ScPd<sub>2</sub>Ga intermetallic (space group P6<sub>3</sub>/mmc), (10-10) surface, d<sub>slab</sub> = 3.7 Å | PBEsol | surface energy 1.90 J/m²